Within DFT-HSE06, MgTiN2 (space group P2/c) (temperature: 300) is found to have a κ$_{ph}$ at 300 K along the most thermally conductive direction, from the BTE at the HSE06 level of 8.16 W m-1 K-1, a directionally averaged lattice thermal conductivity κ$_{L}$ of the isotopically pure crystal at 300 K from the HSE06 phonon BTE of 6.96 W m-1 K-1, a four-phonon scattering fraction for heat-carrying phonons at 300 K (BTE, HSE06) of 21.1 %, a phonon mean-free-path at a normalised accumulated thermal conductivity of 0.5 at 300 K (Peierls–Boltzmann equation, HSE06) of 4.0 nm, a κ$_{ph}$(300 K) along a from HSE06 Boltzmann transport calculations of 5.04 W m-1 K-1 and a BTE-calculated LTC along the b axis at 300 K using HSE06 of 7.86 W m-1 K-1.

ZnBeO$_{2}$ (space group Pna2$_{1}$) (temperature: 300) was studied in DFT-HSE06, where its κ$_{ph}$ at 300 K along the most thermally conductive direction, from the BTE at the HSE06 level equals 23.92 W m-1 K-1, its directionally averaged lattice thermal conductivity κ$_{L}$ of the isotopically pure crystal at 300 K from the HSE06 phonon BTE equals 23.77 W m-1 K-1, its four-phonon scattering fraction for heat-carrying phonons at 300 K (BTE, HSE06) equals 3.0 %, its phonon mean-free-path at a normalised accumulated thermal conductivity of 0.5 at 300 K (Peierls–Boltzmann equation, HSE06) equals 214.8 nm, its κ$_{ph}$(300 K) along a from HSE06 Boltzmann transport calculations equals 20.38 W m-1 K-1 and its BTE-calculated LTC along the b axis at 300 K using HSE06 equals 23.79 W m-1 K-1.

half-Heusler ZrRhSb was studied in DFT-HSE06, where its κ$_{ph}$ at 300 K along the most thermally conductive direction, from the BTE at the HSE06 level equals 22.26 W m-1 K-1.

Mg2NbN3 (space group C2/c) was studied in DFT-HSE06, where its κ$_{ph}$ at 300 K along the most thermally conductive direction, from the BTE at the HSE06 level equals 31.90 W m-1 K-1 and its proportion of κ$_{lat}$ remaining with grain-boundary scattering in 50 nm grains at 300 K (HSE06 hybrid functional) equals 39.6 %.

Within DFT-HSE06, Cu$_{2}$MgSnTe$_{4}$ (space group I$\bar{4}$2m) is found to have a κ$_{ph}$ at 300 K along the most thermally conductive direction, from the BTE at the HSE06 level of 5.79 W m-1 K-1 and a HSE06 gain in phonon thermal conductivity at 300 K on removing isotope scattering of 1.6 %.

Within DFT-HSE06, LiNb3O8 (space group P21/c) (temperature: 300) is found to have a κ$_{ph}$ at 300 K along the most thermally conductive direction, from the BTE at the HSE06 level of 3.07 W m-1 K-1, a directionally averaged lattice thermal conductivity κ$_{L}$ of the isotopically pure crystal at 300 K from the HSE06 phonon BTE of 2.44 W m-1 K-1, a four-phonon scattering fraction for heat-carrying phonons at 300 K (BTE, HSE06) of 8.9 %, a phonon mean-free-path at a normalised accumulated thermal conductivity of 0.5 at 300 K (Peierls–Boltzmann equation, HSE06) of 19.4 nm, a κ$_{ph}$(300 K) along a from HSE06 Boltzmann transport calculations of 2.20 W m-1 K-1 and a BTE-calculated LTC along the b axis at 300 K using HSE06 of 3.07 W m-1 K-1.

TbGa3(BO3)4 (space group R32) was studied in DFT-HSE06, where its κ$_{ph}$ at 300 K along the most thermally conductive direction, from the BTE at the HSE06 level equals 5.84 W m-1 K-1.

Within DFT-HSE06, K2SrCdSb2 (space group Pmc21) is found to have a κ$_{ph}$ at 300 K along the most thermally conductive direction, from the BTE at the HSE06 level of 1.09 W m-1 K-1.

Within DFT-HSE06, Zn$_{2}$SiS$_{4}$ (space group I$\bar{4}$) (temperature: 300) is found to have a κ$_{ph}$ at 300 K along the most thermally conductive direction, from the BTE at the HSE06 level of 10.86 W m-1 K-1, a directionally averaged lattice thermal conductivity κ$_{L}$ of the isotopically pure crystal at 300 K from the HSE06 phonon BTE of 11.00 W m-1 K-1, a four-phonon scattering fraction for heat-carrying phonons at 300 K (BTE, HSE06) of 6.5 %, a phonon mean-free-path at a normalised accumulated thermal conductivity of 0.5 at 300 K (Peierls–Boltzmann equation, HSE06) of 208.3 nm, a κ$_{ph}$(300 K) along a from HSE06 Boltzmann transport calculations of 10.86 W m-1 K-1 and a BTE-calculated LTC along the b axis at 300 K using HSE06 of 10.86 W m-1 K-1.

Within DFT-HSE06, Be$_{2}$TeSe (space group I$\bar{4}$2d) is found to have a κ$_{ph}$ at 300 K along the most thermally conductive direction, from the BTE at the HSE06 level of 46.78 W m-1 K-1 and a HSE06 gain in phonon thermal conductivity at 300 K on removing isotope scattering of 63.7 %.

chalcopyrite CdSnP$_{2}$ (temperature: 300) was studied in DFT-HSE06, where its κ$_{ph}$ at 300 K along the most thermally conductive direction, from the BTE at the HSE06 level equals 20.42 W m-1 K-1, its directionally averaged lattice thermal conductivity κ$_{L}$ of the isotopically pure crystal at 300 K from the HSE06 phonon BTE equals 20.60 W m-1 K-1, its four-phonon scattering fraction for heat-carrying phonons at 300 K (BTE, HSE06) equals 14.3 %, its phonon mean-free-path at a normalised accumulated thermal conductivity of 0.5 at 300 K (Peierls–Boltzmann equation, HSE06) equals 397.0 nm, its κ$_{ph}$(300 K) along a from HSE06 Boltzmann transport calculations equals 19.34 W m-1 K-1 and its BTE-calculated LTC along the b axis at 300 K using HSE06 equals 19.34 W m-1 K-1. Measurements on it find a thermal conductivity of 14 W/(m K) (chalcopyrite, 300 K).

Within DFT-HSE06, NiAs-type MgSe (space group P63/mmc) (temperature: 300) is found to have a κ$_{ph}$ at 300 K along the most thermally conductive direction, from the BTE at the HSE06 level of 5.85 W m-1 K-1, a directionally averaged lattice thermal conductivity κ$_{L}$ of the isotopically pure crystal at 300 K from the HSE06 phonon BTE of 4.81 W m-1 K-1, a four-phonon scattering fraction for heat-carrying phonons at 300 K (BTE, HSE06) of 8.8 %, a phonon mean-free-path at a normalised accumulated thermal conductivity of 0.5 at 300 K (Peierls–Boltzmann equation, HSE06) of 11.0 nm, a κ$_{ph}$(300 K) along a from HSE06 Boltzmann transport calculations of 4.08 W m-1 K-1 and a BTE-calculated LTC along the b axis at 300 K using HSE06 of 4.08 W m-1 K-1.

alpha-BaZn2As2 (space group Pnma) was studied in DFT-HSE06, where its κ$_{ph}$ at 300 K along the most thermally conductive direction, from the BTE at the HSE06 level equals 2.79 W m-1 K-1 and its proportion of κ$_{lat}$ remaining with grain-boundary scattering in 50 nm grains at 300 K (HSE06 hybrid functional) equals 64.5 %.

Within DFT-HSE06, ilmenite-type MgSnO$_{3}$ (space group R$\bar{3}$) is found to have a κ$_{ph}$ at 300 K along the most thermally conductive direction, from the BTE at the HSE06 level of 13.22 W m-1 K-1.

defect chalcopyrite ZnGa2Te4 (space group I-4) was studied in DFT-HSE06, where its κ$_{ph}$ at 300 K along the most thermally conductive direction, from the BTE at the HSE06 level equals 5.99 W m-1 K-1.

Within DFT-HSE06, beta-LaSc$_{3}$(BO$_{3}$)$_{4}$ (space group R32) is found to have a κ$_{ph}$ at 300 K along the most thermally conductive direction, from the BTE at the HSE06 level of 3.41 W m-1 K-1 and a HSE06 gain in phonon thermal conductivity at 300 K on removing isotope scattering of 1.48 %.

Within DFT-HSE06, MgZn$_{4}$Te$_{5}$ (space group I$\bar{4}$) (temperature: 300) is found to have a κ$_{ph}$ at 300 K along the most thermally conductive direction, from the BTE at the HSE06 level of 14.11 W m-1 K-1, a directionally averaged lattice thermal conductivity κ$_{L}$ of the isotopically pure crystal at 300 K from the HSE06 phonon BTE of 14.49 W m-1 K-1, a four-phonon scattering fraction for heat-carrying phonons at 300 K (BTE, HSE06) of 18.6 %, a phonon mean-free-path at a normalised accumulated thermal conductivity of 0.5 at 300 K (Peierls–Boltzmann equation, HSE06) of 521.9 nm, a κ$_{ph}$(300 K) along a from HSE06 Boltzmann transport calculations of 14.11 W m-1 K-1 and a BTE-calculated LTC along the b axis at 300 K using HSE06 of 14.11 W m-1 K-1.

Zn4BeS5 (space group I-4) (temperature: 300) was studied in DFT-HSE06, where its κ$_{ph}$ at 300 K along the most thermally conductive direction, from the BTE at the HSE06 level equals 18.09 W m-1 K-1, its directionally averaged lattice thermal conductivity κ$_{L}$ of the isotopically pure crystal at 300 K from the HSE06 phonon BTE equals 18.78 W m-1 K-1, its four-phonon scattering fraction for heat-carrying phonons at 300 K (BTE, HSE06) equals 8.0 %, its phonon mean-free-path at a normalised accumulated thermal conductivity of 0.5 at 300 K (Peierls–Boltzmann equation, HSE06) equals 319.8 nm, its κ$_{ph}$(300 K) along a from HSE06 Boltzmann transport calculations equals 18.09 W m-1 K-1 and its BTE-calculated LTC along the b axis at 300 K using HSE06 equals 18.09 W m-1 K-1.

Within DFT-HSE06, In$_{3}$AlP$_{4}$ (space group I$\bar{4}$2m) (temperature: 300, grain: 20) is found to have a κ$_{ph}$ at 300 K along the most thermally conductive direction, from the BTE at the HSE06 level of 39.42 W m-1 K-1, a directionally averaged lattice thermal conductivity κ$_{L}$ of the isotopically pure crystal at 300 K from the HSE06 phonon BTE of 38.75 W m-1 K-1, a four-phonon scattering fraction for heat-carrying phonons at 300 K (BTE, HSE06) of 15.1 %, a phonon mean-free-path at a normalised accumulated thermal conductivity of 0.5 at 300 K (Peierls–Boltzmann equation, HSE06) of 666.7 nm, a κ$_{ph}$(300 K) along a from HSE06 Boltzmann transport calculations of 39.42 W m-1 K-1 and a BTE-calculated LTC along the b axis at 300 K using HSE06 of 39.42 W m-1 K-1.

Within DFT-HSE06, α-Na$_{2}$MoO$_{4}$ is found to have a κ$_{ph}$ at 300 K along the most thermally conductive direction, from the BTE at the HSE06 level of 1.99 W m-1 K-1.

Within DFT-HSE06, SrCu3O4 (space group Pm-3n) (temperature: 300) (remark: without scattering by spins) is found to have a κ$_{ph}$ at 300 K along the most thermally conductive direction, from the BTE at the HSE06 level of 11.90 W m-1 K-1, a directionally averaged lattice thermal conductivity κ$_{L}$ of the isotopically pure crystal at 300 K from the HSE06 phonon BTE of 12.03 W m-1 K-1, a κ$_{ph}$(300 K) along a from HSE06 Boltzmann transport calculations of 11.90 W m-1 K-1, a BTE-calculated LTC along the b axis at 300 K using HSE06 of 11.90 W m-1 K-1 and a BTE-predicted c-direction phonon thermal conductivity κ$_{ph}$ at 300 K in HSE06 of 11.90 W m-1 K-1.

DyTaO4 (space group P2/c) was studied in DFT-HSE06, where its κ$_{ph}$ at 300 K along the most thermally conductive direction, from the BTE at the HSE06 level equals 7.68 W m-1 K-1.

Within DFT-HSE06, Sc2MoO6 (space group P42/mnm) is found to have a κ$_{ph}$ at 300 K along the most thermally conductive direction, from the BTE at the HSE06 level of 5.21 W m-1 K-1 and a HSE06 gain in phonon thermal conductivity at 300 K on removing isotope scattering of 0.45 %.

Within DFT-HSE06, In$_{2}$Ti$_{2}$O$_{7}$ (space group C2/m) (temperature: 300) is found to have a κ$_{ph}$ at 300 K along the most thermally conductive direction, from the BTE at the HSE06 level of 6.70 W m-1 K-1, a directionally averaged lattice thermal conductivity κ$_{L}$ of the isotopically pure crystal at 300 K from the HSE06 phonon BTE of 6.52 W m-1 K-1, a four-phonon scattering fraction for heat-carrying phonons at 300 K (BTE, HSE06) of 8.9 %, a phonon mean-free-path at a normalised accumulated thermal conductivity of 0.5 at 300 K (Peierls–Boltzmann equation, HSE06) of 45.4 nm, a κ$_{ph}$(300 K) along a from HSE06 Boltzmann transport calculations of 6.60 W m-1 K-1 and a BTE-calculated LTC along the b axis at 300 K using HSE06 of 6.43 W m-1 K-1.